{"compound": "protonolysis channel of the gas-phase HfI4 + (CH3)2NNH2 reaction leading to Hf(CH3N(CH3)NH)I3 + HI", "method": "transition-state theory with Eckart tunneling on r²SCAN-D4//ωB97X-D3(BJ)", "remark": "the same calculation in ωB97M-V missed its lab check on rates", "common logarithm of the high-pressure limiting rate coefficient in cm³ molecule⁻¹ s⁻¹ at 100 °C": -15.8, "common logarithm of the high-pressure limiting rate coefficient in cm³ molecule⁻¹ s⁻¹ at 200 °C": -15.7, "common logarithm of the high-pressure limiting rate coefficient in cm³ molecule⁻¹ s⁻¹ at 300 °C": -15.6, "common logarithm of the high-pressure limiting rate coefficient in cm³ molecule⁻¹ s⁻¹ at 400 °C": -15.5}
{"compound": "the gas-phase ligand exchange MoBr4 + SiH2I2 → MoBr3I + SiH2BrI", "method": "transition-state theory with Eckart tunneling on ωB97M-V//ωB97X-D3(BJ)", "remark": "not checked against measurements", "common logarithm of the high-pressure limiting rate coefficient in cm³ molecule⁻¹ s⁻¹ at 100 °C": -25.3, "common logarithm of the high-pressure limiting rate coefficient in cm³ molecule⁻¹ s⁻¹ at 200 °C": -23.2, "common logarithm of the high-pressure limiting rate coefficient in cm³ molecule⁻¹ s⁻¹ at 300 °C": -21.7, "common logarithm of the high-pressure limiting rate coefficient in cm³ molecule⁻¹ s⁻¹ at 400 °C": -20.7}
{"compound": "gas-phase reaction SiF4 + Si(CH3)3(N(CH3)2) → SiF3N(CH3)2 + SiF(CH3)3", "method": "transition-state theory with Eckart tunneling on PBE0-D3(BJ)//ωB97X-D3(BJ)", "remark": "not checked against measurements", "common logarithm of the high-pressure limiting rate coefficient in cm³ molecule⁻¹ s⁻¹ at 100 °C": -25.6, "common logarithm of the high-pressure limiting rate coefficient in cm³ molecule⁻¹ s⁻¹ at 200 °C": -23.6, "common logarithm of the high-pressure limiting rate coefficient in cm³ molecule⁻¹ s⁻¹ at 300 °C": -22.2, "common logarithm of the high-pressure limiting rate coefficient in cm³ molecule⁻¹ s⁻¹ at 400 °C": -21.3}
{"compound": "ReF6 + Si2Cl6 → Re(SiCl3)F5 + SiCl3F (silylation, gas phase)", "method": "transition-state theory with Eckart tunneling on PBE0-D3(BJ)//ωB97X-D3(BJ)", "remark": "not checked against measurements; strong spin-orbit coupling is left out", "common logarithm of the high-pressure limiting rate coefficient in cm³ molecule⁻¹ s⁻¹ at 100 °C": -48.9, "common logarithm of the high-pressure limiting rate coefficient in cm³ molecule⁻¹ s⁻¹ at 200 °C": -41.9, "common logarithm of the high-pressure limiting rate coefficient in cm³ molecule⁻¹ s⁻¹ at 300 °C": -37.2, "common logarithm of the high-pressure limiting rate coefficient in cm³ molecule⁻¹ s⁻¹ at 400 °C": -34.0}
{"compound": "the gas-phase ligand exchange BHCl2 + SiH4 → BH2Cl + SiH3Cl", "method": "transition-state theory with Eckart tunneling on PW6B95-D3(BJ)//ωB97X-D3(BJ)", "remark": "not checked against measurements", "common logarithm of the high-pressure limiting rate coefficient in cm³ molecule⁻¹ s⁻¹ at 100 °C": -24.2, "common logarithm of the high-pressure limiting rate coefficient in cm³ molecule⁻¹ s⁻¹ at 200 °C": -21.9, "common logarithm of the high-pressure limiting rate coefficient in cm³ molecule⁻¹ s⁻¹ at 300 °C": -20.3, "common logarithm of the high-pressure limiting rate coefficient in cm³ molecule⁻¹ s⁻¹ at 400 °C": -19.2}
{"compound": "the gas-phase ligand exchange NbH3Cp2 + AlCl3 → NbH3CpCl + AlCpCl2", "method": "transition-state theory with Eckart tunneling on r²SCAN-D4//ωB97X-D3(BJ)", "remark": "not checked against measurements; the pair may be trapped as a complex", "common logarithm of the high-pressure limiting rate coefficient in cm³ molecule⁻¹ s⁻¹ at 100 °C": -24.9, "common logarithm of the high-pressure limiting rate coefficient in cm³ molecule⁻¹ s⁻¹ at 200 °C": -22.6, "common logarithm of the high-pressure limiting rate coefficient in cm³ molecule⁻¹ s⁻¹ at 300 °C": -21.3, "common logarithm of the high-pressure limiting rate coefficient in cm³ molecule⁻¹ s⁻¹ at 400 °C": -20.3}
{"compound": "ligand-exchange pathway from SiHCl2CH2CH3 + Zn(C2H5)2 to SiHCl(CH2CH3)2 + Zn(C2H5)Cl in the gas phase", "method": "transition-state theory with Eckart tunneling on PW6B95-D3(BJ)//ωB97X-D3(BJ)", "remark": "not checked against measurements", "common logarithm of the high-pressure limiting rate coefficient in cm³ molecule⁻¹ s⁻¹ at 100 °C": -27.4, "common logarithm of the high-pressure limiting rate coefficient in cm³ molecule⁻¹ s⁻¹ at 200 °C": -25.0, "common logarithm of the high-pressure limiting rate coefficient in cm³ molecule⁻¹ s⁻¹ at 300 °C": -23.4, "common logarithm of the high-pressure limiting rate coefficient in cm³ molecule⁻¹ s⁻¹ at 400 °C": -22.2}
{"compound": "the gas-phase protolysis WBr3Cl2 + HCl → WBr2Cl3 + HBr", "method": "transition-state theory with Eckart tunneling on PW6B95-D3(BJ)//ωB97X-D3(BJ)", "remark": "the same calculation in ωB97M-V missed its lab check on rates; strong spin-orbit coupling is left out", "common logarithm of the high-pressure limiting rate coefficient in cm³ molecule⁻¹ s⁻¹ at 100 °C": -15.6, "common logarithm of the high-pressure limiting rate coefficient in cm³ molecule⁻¹ s⁻¹ at 200 °C": -15.2, "common logarithm of the high-pressure limiting rate coefficient in cm³ molecule⁻¹ s⁻¹ at 300 °C": -14.9, "common logarithm of the high-pressure limiting rate coefficient in cm³ molecule⁻¹ s⁻¹ at 400 °C": -14.7}
{"compound": "gas-phase ligand exchange TiCpCl3 + AlCl3 → TiCl4 + AlCpCl2", "method": "transition-state theory with Eckart tunneling on PW6B95-D3(BJ)//ωB97X-D3(BJ)", "remark": "not checked against measurements", "common logarithm of the high-pressure limiting rate coefficient in cm³ molecule⁻¹ s⁻¹ at 100 °C": -27.9, "common logarithm of the high-pressure limiting rate coefficient in cm³ molecule⁻¹ s⁻¹ at 200 °C": -25.4, "common logarithm of the high-pressure limiting rate coefficient in cm³ molecule⁻¹ s⁻¹ at 300 °C": -23.8, "common logarithm of the high-pressure limiting rate coefficient in cm³ molecule⁻¹ s⁻¹ at 400 °C": -22.6}
{"compound": "the gas-phase protolysis Hf(CH3O)3I + HI → Hf(CH3O)2I2 + CH3OH", "method": "transition-state theory with Eckart tunneling on ωB97M-V//ωB97X-D3(BJ)", "remark": "this method missed its lab check on rates", "common logarithm of the high-pressure limiting rate coefficient in cm³ molecule⁻¹ s⁻¹ at 100 °C": -14.6, "common logarithm of the high-pressure limiting rate coefficient in cm³ molecule⁻¹ s⁻¹ at 200 °C": -14.4, "common logarithm of the high-pressure limiting rate coefficient in cm³ molecule⁻¹ s⁻¹ at 300 °C": -14.3, "common logarithm of the high-pressure limiting rate coefficient in cm³ molecule⁻¹ s⁻¹ at 400 °C": -14.2}
{"compound": "gas-phase protolysis MoH2(EtCp)2 + CH3OH → MoH2(CH3O)(EtCp) + EtCpH", "system": "EtCpH: 1-ethylcyclopentadiene", "method": "transition-state theory with Eckart tunneling on PW6B95-D3(BJ)//ωB97X-D3(BJ)", "remark": "the same calculation in ωB97M-V missed its lab check on rates; part of the path wasn't followed, so the barrier may be higher", "common logarithm of the high-pressure limiting rate coefficient in cm³ molecule⁻¹ s⁻¹ at 100 °C": -38.3, "common logarithm of the high-pressure limiting rate coefficient in cm³ molecule⁻¹ s⁻¹ at 200 °C": -33.5, "common logarithm of the high-pressure limiting rate coefficient in cm³ molecule⁻¹ s⁻¹ at 300 °C": -30.3, "common logarithm of the high-pressure limiting rate coefficient in cm³ molecule⁻¹ s⁻¹ at 400 °C": -28.0}
{"compound": "protonolysis reaction BCl3(g) + CH3SH(g) → BCl2SCH3(g) + HCl(g)", "method": "transition-state theory with Eckart tunneling on r²SCAN-D4//ωB97X-D3(BJ)", "remark": "the same calculation in ωB97M-V missed its lab check on rates", "common logarithm of the high-pressure limiting rate coefficient in cm³ molecule⁻¹ s⁻¹ at 100 °C": -20.4, "common logarithm of the high-pressure limiting rate coefficient in cm³ molecule⁻¹ s⁻¹ at 200 °C": -19.0, "common logarithm of the high-pressure limiting rate coefficient in cm³ molecule⁻¹ s⁻¹ at 300 °C": -18.1, "common logarithm of the high-pressure limiting rate coefficient in cm³ molecule⁻¹ s⁻¹ at 400 °C": -17.4}
{"compound": "protonolysis reaction Ga(CH3)2(NH2)(g) + NH3(g) → Ga(CH3)(NH2)2(g) + CH4(g)", "method": "transition-state theory with Eckart tunneling on r²SCAN-D4//ωB97X-D3(BJ)", "remark": "the same calculation in ωB97M-V missed its lab check on rates", "common logarithm of the high-pressure limiting rate coefficient in cm³ molecule⁻¹ s⁻¹ at 100 °C": -23.3, "common logarithm of the high-pressure limiting rate coefficient in cm³ molecule⁻¹ s⁻¹ at 200 °C": -21.3, "common logarithm of the high-pressure limiting rate coefficient in cm³ molecule⁻¹ s⁻¹ at 300 °C": -19.8, "common logarithm of the high-pressure limiting rate coefficient in cm³ molecule⁻¹ s⁻¹ at 400 °C": -18.7}
{"compound": "protonolysis reaction WCl5I(g) + HI(g) → WCl4I2(g) + HCl(g)", "method": "transition-state theory with Eckart tunneling on PBE0-D3(BJ)//ωB97X-D3(BJ)", "remark": "the same calculation in ωB97M-V missed its lab check on rates", "common logarithm of the high-pressure limiting rate coefficient in cm³ molecule⁻¹ s⁻¹ at 100 °C": -28.8, "common logarithm of the high-pressure limiting rate coefficient in cm³ molecule⁻¹ s⁻¹ at 200 °C": -25.5, "common logarithm of the high-pressure limiting rate coefficient in cm³ molecule⁻¹ s⁻¹ at 300 °C": -23.4, "common logarithm of the high-pressure limiting rate coefficient in cm³ molecule⁻¹ s⁻¹ at 400 °C": -21.8}
{"compound": "protonolysis reaction SiH2FI(g) + HF(g) → SiH2F2(g) + HI(g)", "method": "transition-state theory with Eckart tunneling on CCSD(T)//ωB97X-D3(BJ)", "remark": "the same calculation in ωB97M-V missed its lab check on rates; its basis overbinds saddles with such heavy atoms, so the barrier is probably too low", "common logarithm of the high-pressure limiting rate coefficient in cm³ molecule⁻¹ s⁻¹ at 100 °C": -26.2, "common logarithm of the high-pressure limiting rate coefficient in cm³ molecule⁻¹ s⁻¹ at 200 °C": -23.4, "common logarithm of the high-pressure limiting rate coefficient in cm³ molecule⁻¹ s⁻¹ at 300 °C": -21.6, "common logarithm of the high-pressure limiting rate coefficient in cm³ molecule⁻¹ s⁻¹ at 400 °C": -20.2}
{"compound": "SiF3 + GeH3F abstraction channel of the gas-phase SiF4 + GeH3 reaction", "method": "transition-state theory with Eckart tunneling on CCSD(T)//ωB97X-D3(BJ)", "remark": "this method's rates of abstraction were about tenfold off measurements; its basis overbinds saddles with such heavy atoms, so the barrier is probably too low", "common logarithm of the high-pressure limiting rate coefficient in cm³ molecule⁻¹ s⁻¹ at 100 °C": -38.3, "common logarithm of the high-pressure limiting rate coefficient in cm³ molecule⁻¹ s⁻¹ at 200 °C": -32.9, "common logarithm of the high-pressure limiting rate coefficient in cm³ molecule⁻¹ s⁻¹ at 300 °C": -29.3, "common logarithm of the high-pressure limiting rate coefficient in cm³ molecule⁻¹ s⁻¹ at 400 °C": -26.7}
{"compound": "gas-phase ligand exchange Ir(EtCp)(CO)2 + Al(CH3)3 → Ir(CH3)(CO)2 + Al(EtCp)(CH3)2", "method": "transition-state theory with Eckart tunneling on PBE0-D3(BJ)//ωB97X-D3(BJ)", "remark": "not checked against measurements", "common logarithm of the high-pressure limiting rate coefficient in cm³ molecule⁻¹ s⁻¹ at 100 °C": -31.9, "common logarithm of the high-pressure limiting rate coefficient in cm³ molecule⁻¹ s⁻¹ at 200 °C": -27.7, "common logarithm of the high-pressure limiting rate coefficient in cm³ molecule⁻¹ s⁻¹ at 300 °C": -25.6, "common logarithm of the high-pressure limiting rate coefficient in cm³ molecule⁻¹ s⁻¹ at 400 °C": -24.1}
{"compound": "ligand-exchange pathway from RuCl4 + Si2H6 to RuHCl3 + SiH3SiH2Cl in the gas phase", "method": "transition-state theory with Eckart tunneling on ωB97M-V//ωB97X-D3(BJ) (ωB97X-V for some structures)", "remark": "not checked against measurements; a ground state's spin is unsure; a lower saddle may exist", "common logarithm of the high-pressure limiting rate coefficient in cm³ molecule⁻¹ s⁻¹ at 100 °C": -21.9, "common logarithm of the high-pressure limiting rate coefficient in cm³ molecule⁻¹ s⁻¹ at 200 °C": -20.2, "common logarithm of the high-pressure limiting rate coefficient in cm³ molecule⁻¹ s⁻¹ at 300 °C": -19.1, "common logarithm of the high-pressure limiting rate coefficient in cm³ molecule⁻¹ s⁻¹ at 400 °C": -18.3}
{"compound": "the gas-phase oxidative addition Cu(hfac) + SiH2Cl2 → Cu(SiH2Cl)(hfac)Cl", "system": "hfac: hexafluoroacetylacetonate", "method": "transition-state theory with Eckart tunneling on PW6B95-D3(BJ)//ωB97X-D3(BJ)", "remark": "the same calculation in ωB97M-V missed its lab check on rates; needs a change of spin, so may be far slower; may be far slower at low pressure; a path in another spin may be far faster", "log10 of the high-pressure-limit rate constant (cm³ molecule⁻¹ s⁻¹) for the triplet pathway at 100 °C": -38.4, "log10 of the high-pressure-limit rate constant (cm³ molecule⁻¹ s⁻¹) for the triplet pathway at 200 °C": -33.3, "log10 of the high-pressure-limit rate constant (cm³ molecule⁻¹ s⁻¹) for the triplet pathway at 300 °C": -29.9, "log10 of the high-pressure-limit rate constant (cm³ molecule⁻¹ s⁻¹) for the triplet pathway at 400 °C": -27.6}
{"compound": "protonolysis channel of the gas-phase TaBr5 + HN(CH3)2 reaction leading to Ta(N(CH3)2)Br4 + HBr", "method": "transition-state theory with Eckart tunneling on PW6B95-D3(BJ)//ωB97X-D3(BJ)", "remark": "the same calculation in ωB97M-V missed its lab check on rates; part of the path wasn't followed, so the barrier may be higher", "common logarithm of the high-pressure limiting rate coefficient in cm³ molecule⁻¹ s⁻¹ at 100 °C": -20.8, "common logarithm of the high-pressure limiting rate coefficient in cm³ molecule⁻¹ s⁻¹ at 200 °C": -19.7, "common logarithm of the high-pressure limiting rate coefficient in cm³ molecule⁻¹ s⁻¹ at 300 °C": -18.9, "common logarithm of the high-pressure limiting rate coefficient in cm³ molecule⁻¹ s⁻¹ at 400 °C": -18.3}
{"compound": "gas-phase reaction Sn(N(CH3)2)4 + CH3 → Sn(CH3NCH2)(N(CH3)2)3 + CH4", "method": "transition-state theory with Eckart tunneling on PW6B95-D3(BJ)//ωB97X-D3(BJ)", "common logarithm of the high-pressure limiting rate coefficient in cm³ molecule⁻¹ s⁻¹ at 100 °C": -14.9, "common logarithm of the high-pressure limiting rate coefficient in cm³ molecule⁻¹ s⁻¹ at 200 °C": -14.5, "common logarithm of the high-pressure limiting rate coefficient in cm³ molecule⁻¹ s⁻¹ at 300 °C": -14.1, "common logarithm of the high-pressure limiting rate coefficient in cm³ molecule⁻¹ s⁻¹ at 400 °C": -13.8}
{"compound": "the gas-phase ligand exchange PtCl2(CO)2 + GeH4 → PtHCl(CO)2 + GeH3Cl", "method": "transition-state theory with Eckart tunneling on CCSD(T)//ωB97X-D3(BJ)", "remark": "not checked against measurements; its basis overbinds saddles with such heavy atoms, so the barrier is probably too low", "common logarithm of the high-pressure limiting rate coefficient in cm³ molecule⁻¹ s⁻¹ at 100 °C": -27.5, "common logarithm of the high-pressure limiting rate coefficient in cm³ molecule⁻¹ s⁻¹ at 200 °C": -24.5, "common logarithm of the high-pressure limiting rate coefficient in cm³ molecule⁻¹ s⁻¹ at 300 °C": -22.6, "common logarithm of the high-pressure limiting rate coefficient in cm³ molecule⁻¹ s⁻¹ at 400 °C": -21.2}
{"compound": "gas-phase protonolysis MoOCl3 + (CH3)2NNH2 → MoO(CH3N(CH3)NH)Cl2 + HCl", "method": "transition-state theory with Eckart tunneling on r²SCAN-D4//ωB97X-D3(BJ)", "remark": "the same calculation in ωB97M-V missed its lab check on rates; overstated, as the saddle lies below the reactants", "common logarithm of the high-pressure limiting rate coefficient in cm³ molecule⁻¹ s⁻¹ at 100 °C": -12.4, "common logarithm of the high-pressure limiting rate coefficient in cm³ molecule⁻¹ s⁻¹ at 200 °C": -13.2, "common logarithm of the high-pressure limiting rate coefficient in cm³ molecule⁻¹ s⁻¹ at 300 °C": -13.6, "common logarithm of the high-pressure limiting rate coefficient in cm³ molecule⁻¹ s⁻¹ at 400 °C": -14.0}
{"compound": "gas-phase protolysis Cu(iPr-amd) + (CH3)2NNH2 → Cu(CH3N(CH3)NH) + HiPr-amd", "system": "HiPr-amd: N,N'-diisopropylacetamidine, iPr-amd: N,N'-diisopropylacetamidinate", "method": "transition-state theory with Eckart tunneling on ωB97M-V//ωB97X-D3(BJ)", "remark": "this method missed its lab check on rates; in ωB97M-V at 300 °C it's limited by the products' separation, so only an upper bound; overstated, as the saddle lies below the reactants", "common logarithm of the high-pressure limiting rate coefficient in cm³ molecule⁻¹ s⁻¹ at 100 °C": -16.2, "common logarithm of the high-pressure limiting rate coefficient in cm³ molecule⁻¹ s⁻¹ at 200 °C": -14.6, "common logarithm of the high-pressure limiting rate coefficient in cm³ molecule⁻¹ s⁻¹ at 300 °C": -13.6, "common logarithm of the high-pressure limiting rate coefficient in cm³ molecule⁻¹ s⁻¹ at 400 °C": -12.8}
{"compound": "the gas-phase silylation Cu(dmap)2 + Si2H6 → Cu(SiH3)(dmap) + SiH3OCH(CH2N(CH3)2)(CH3)", "system": "dmap: 1-dimethylamino-2-propoxide", "method": "transition-state theory with Eckart tunneling on ωB97M-V//ωB97X-D3(BJ)", "remark": "not checked against measurements", "common logarithm of the high-pressure limiting rate coefficient in cm³ molecule⁻¹ s⁻¹ at 100 °C": -20.9, "common logarithm of the high-pressure limiting rate coefficient in cm³ molecule⁻¹ s⁻¹ at 200 °C": -19.8, "common logarithm of the high-pressure limiting rate coefficient in cm³ molecule⁻¹ s⁻¹ at 300 °C": -19.1, "common logarithm of the high-pressure limiting rate coefficient in cm³ molecule⁻¹ s⁻¹ at 400 °C": -18.5}
{"compound": "oxidative addition of H2O to Ir(hfac)(CO) in the gas phase, giving IrH(hfac)(OH)(CO)", "system": "hfac: hexafluoroacetylacetonate", "method": "transition-state theory with Eckart tunneling on ωB97M-V//ωB97X-D3(BJ)", "remark": "this method missed its lab check on rates; overstated, as the saddle lies below the reactants; may be far slower at low pressure", "common logarithm of the high-pressure limiting rate coefficient in cm³ molecule⁻¹ s⁻¹ at 100 °C": -9.3, "common logarithm of the high-pressure limiting rate coefficient in cm³ molecule⁻¹ s⁻¹ at 200 °C": -9.4, "common logarithm of the high-pressure limiting rate coefficient in cm³ molecule⁻¹ s⁻¹ at 300 °C": -9.9, "common logarithm of the high-pressure limiting rate coefficient in cm³ molecule⁻¹ s⁻¹ at 400 °C": -10.3}
{"compound": "protonolysis reaction Ti(CH3O)2F2(g) + CH3OH(g) → Ti(CH3O)3F(g) + HF(g)", "method": "transition-state theory with Eckart tunneling on ωB97M-V//ωB97X-D3(BJ)", "remark": "this method missed its lab check on rates", "common logarithm of the high-pressure limiting rate coefficient in cm³ molecule⁻¹ s⁻¹ at 100 °C": -18.2, "common logarithm of the high-pressure limiting rate coefficient in cm³ molecule⁻¹ s⁻¹ at 200 °C": -17.5, "common logarithm of the high-pressure limiting rate coefficient in cm³ molecule⁻¹ s⁻¹ at 300 °C": -17.0, "common logarithm of the high-pressure limiting rate coefficient in cm³ molecule⁻¹ s⁻¹ at 400 °C": -16.6}
{"compound": "ligand-exchange pathway from Si(OCH3)4 + Zn(C2H5)2 to Si(CH2CH3)(OCH3)3 + Zn(C2H5)(CH3O) in the gas phase", "method": "transition-state theory with Eckart tunneling on r²SCAN-D4//ωB97X-D3(BJ)", "remark": "not checked against measurements", "common logarithm of the high-pressure limiting rate coefficient in cm³ molecule⁻¹ s⁻¹ at 100 °C": -27.5, "common logarithm of the high-pressure limiting rate coefficient in cm³ molecule⁻¹ s⁻¹ at 200 °C": -25.2, "common logarithm of the high-pressure limiting rate coefficient in cm³ molecule⁻¹ s⁻¹ at 300 °C": -23.7, "common logarithm of the high-pressure limiting rate coefficient in cm³ molecule⁻¹ s⁻¹ at 400 °C": -22.6}
{"compound": "gas-phase abstraction Ru(PhEt)(chd) + F → Ru(cyclo[CH2CHCHCHCHCH])(PhEt) + HF", "system": "PhEt: ethylbenzene, chd: 1,3-cyclohexadiene", "method": "transition-state theory with Eckart tunneling on PBE0-D3(BJ)//ωB97X-D3(BJ)", "remark": "not checked against measurements; in ωB97M-V at 300 °C it's limited by collisions, so only an upper bound; overstated, as the saddle lies below the reactants", "common logarithm of the high-pressure limiting rate coefficient in cm³ molecule⁻¹ s⁻¹ at 100 °C": -9.3, "common logarithm of the high-pressure limiting rate coefficient in cm³ molecule⁻¹ s⁻¹ at 200 °C": -9.2, "common logarithm of the high-pressure limiting rate coefficient in cm³ molecule⁻¹ s⁻¹ at 300 °C": -9.2, "common logarithm of the high-pressure limiting rate coefficient in cm³ molecule⁻¹ s⁻¹ at 400 °C": -9.2}
{"compound": "gas-phase protolysis MoH2(EtCp)2 + N2H4 → MoH2(NH2NH)(EtCp) + EtCpH", "system": "EtCpH: 1-ethylcyclopentadiene", "method": "transition-state theory with Eckart tunneling on PBE0-D3(BJ)//ωB97X-D3(BJ)", "remark": "the same calculation in ωB97M-V missed its lab check on rates", "common logarithm of the high-pressure limiting rate coefficient in cm³ molecule⁻¹ s⁻¹ at 100 °C": -36.6, "common logarithm of the high-pressure limiting rate coefficient in cm³ molecule⁻¹ s⁻¹ at 200 °C": -32.1, "common logarithm of the high-pressure limiting rate coefficient in cm³ molecule⁻¹ s⁻¹ at 300 °C": -29.1, "common logarithm of the high-pressure limiting rate coefficient in cm³ molecule⁻¹ s⁻¹ at 400 °C": -27.0}
{"compound": "the gas-phase protolysis Mo(N(CH3)2)4 + N2H4 → Mo(N(CH3)2)3(NH2NH) + HN(CH3)2", "method": "transition-state theory with Eckart tunneling on PBE0-D3(BJ)//ωB97X-D3(BJ)", "remark": "the same calculation in ωB97M-V missed its lab check on rates", "common logarithm of the high-pressure limiting rate coefficient in cm³ molecule⁻¹ s⁻¹ at 100 °C": -21.1, "common logarithm of the high-pressure limiting rate coefficient in cm³ molecule⁻¹ s⁻¹ at 200 °C": -19.8, "common logarithm of the high-pressure limiting rate coefficient in cm³ molecule⁻¹ s⁻¹ at 300 °C": -18.9, "common logarithm of the high-pressure limiting rate coefficient in cm³ molecule⁻¹ s⁻¹ at 400 °C": -18.2}
{"compound": "protonolysis reaction Al(CH3)2Cl(g) + HBr(g) → Al(CH3)BrCl(g) + CH4(g)", "method": "transition-state theory with Eckart tunneling on r²SCAN-D4//ωB97X-D3(BJ)", "remark": "the same calculation in ωB97M-V missed its lab check on rates", "common logarithm of the high-pressure limiting rate coefficient in cm³ molecule⁻¹ s⁻¹ at 100 °C": -12.2, "common logarithm of the high-pressure limiting rate coefficient in cm³ molecule⁻¹ s⁻¹ at 200 °C": -12.3, "common logarithm of the high-pressure limiting rate coefficient in cm³ molecule⁻¹ s⁻¹ at 300 °C": -12.4, "common logarithm of the high-pressure limiting rate coefficient in cm³ molecule⁻¹ s⁻¹ at 400 °C": -12.4}